Simulation summary

Formula	Symmetry	Case	Theory	Remark	Result
adsorbate-free Ru(0001)	-	C atom (in C2H6N; bonded to 3 H and N; one of 2 alike) of reacted Ta(NMe2)5 (split into C8H24N4Ta (on Ru) and C2H6N (on Ru)), coverage 0.99 per nm²	r2SCAN+rVV10	other products may be lower	shortest bond length C-H 1.09 Å; longest bond length C-H 1.11 Å; bond length C-N 1.47 Å; height above the adsorbate-free surface's top heavy atom 2.6 Å
pseudomorphic Ti film on Pt(100)	-	1 monolayer	r2SCAN+rVV10	-	work function 3.67 eV; shortest distance from the first layer to substrate Pt 2.64 Å; Bader charge per atom of the first layer 0.88 e; magnitude of the top layer's Hirshfeld spin moment per atom 1.76 μB; top layer's d-band centre relative to the Fermi level 0.82 eV
gas-phase dissociation MeOCH2CH2OMe → CH3OCH2CH2OCH2 + H	-	parent molecule: 1,2-dimethoxyethane	B2GP-PLYP-D3(BJ)//ωB97X-D3(BJ)	not checked against measurements	bond dissociation energy at 0 K 4.00 eV
antiparallel bilayer of MoSi2N4 sliding from AbBcBbA BaAcAaB to AbBcBbA CbBaBbC stacking	-	sites lettered from the bottom, anions in capitals	optB86b-vdW	not checked against measurements; sensitive to the choice of valence shells	interlayer binding energy (in AbBcBbA BaAcAaB stacking) 29.26 meV/Å²; sliding barrier (out of AbBcBbA BaAcAaB stacking) 38.43 meV per unit cell; sliding barrier per area (out of AbBcBbA BaAcAaB stacking) 5.266 meV/Å²; sliding barrier (out of AbBcBbA CbBaBbC stacking) 0.64 meV per unit cell; peak interlayer shear stress (out of AbBcBbA BaAcAaB stacking) 1096 MPa
first intermediate in the aqueous cleavage of the Ge-O bond of GeF3-OGe(OH)3 (a cluster model of GeO2) by HF with H3O⁺	-	3 further explicit waters, etchant at 1 mol/L, its parts already together, associative path; at this point: adduct	B3LYP-D4/C-PCM	-	Ge-O distance (bond to the leaving group) 1.767 Å
the aqueous equilibrium [Sn(OH)2(H2O)] ⇌ [Sn(OH)3]⁻ + H⁺	-	-	ωB97M-V/SMD//B3LYP-D4 with no outer waters and a literature proton hydration energy	this method missed its lab check; the method's mean absolute error on like measurements is 4.1 log units	pKa at 25 °C 6.8; standard Gibbs energy of reaction at 25 °C 38.6 kJ/mol
4H-SiC	P63mc	native silicon interstitial, net spin 1 μB at charge -1 and 0 μB at charge -2	HISS	one charge is never the lowest (negative U); such values missed their lab check	emission width at 0 K (hole capture at charge -2) 0.39 eV
baddeleyite-type HfO2	-	complex formed by hydrogen in an interstitial position and nitrogen in an interstitial position, charge -1, spin 1/2, about C1 symmetry, nucleus: Hf with 7 O at 2.05 to 2.36 Å and 1 N at 2.32 Å, 2.32 Å from the atom with the most spin	DD-PBE0 on HSE06 geometries	this charge is never the stable one	net spin on the atom (in its Voronoi cell) 0.029 electrons
an isolated pair of neutral K and Re atoms	-	lowest electronic state found	scalar-relativistic r2SCAN	-	highest occupied orbital energy (2.2 Å apart) -3.13 eV; highest occupied orbital energy (2.4 Å apart) -2.78 eV; highest occupied orbital energy (2.6 Å apart) -2.46 eV; highest occupied orbital energy (2.8 Å apart) -2.21 eV
amorphous Al2O3 surface bearing 7.2 OH groups per nm²	-	reaction [C6H5N]H* + Hf(NMe2)4 → [C6H5N]Hf(NMe2)3* + HNMe2 (Hf(NMe2)4 = tetrakis(dimethylamido)hafnium) at a full inhibitor layer of aniline (bound by aniline + OH* → C6H6N* + H2O; 4.5 per nm²), 1.11 nm² cell	optB88-vdW//r2SCAN+rVV10	not checked against measurements; from a constrained structure, not a true saddle; one patch of a glass that a learned potential made; the slab has a lower form	transition-state energy (relative to the separated reactants) 4.34 eV; activation barrier (from the adsorbed state) 5.28 eV
amorphous In-Ga-Zn-O (In:Ga:Zn = 3:2:1)	-	O atom (bonded to 2 In, 1 Ga and 1 Zn; 2.83 Å from the defect) at an O vacancy holding two H (charge +2; as one H on metal and a hydroxyl; the missing O was bonded to 2 In and 1 Zn; nearest metals In at 1.9 Å, Zn at 2.3 Å, In at 2.6 Å, Ga at 2.9 Å and Ga at 3.3 Å)	LAK on r2SCAN geometries	such values missed their lab check; a learned potential made the glass	quadrupole coupling C_Q of ¹⁷O 2.07 MHz
V_O near the orthorhombic Hf0.5Zr0.5O2(100)/amorphous Al2O3 interface	-	0.0 Å into the amorphous Al2O3 from interface 1, at a site bonded to 2 Al + 1 Hf + 1 Zr, Fermi level at the VBM of orthorhombic Hf0.5Zr0.5O2, against O2 molecules	HISS	one site in one model; a lower structure may be missing; not checked against measurements	formation energy (charge +2) -3.40 eV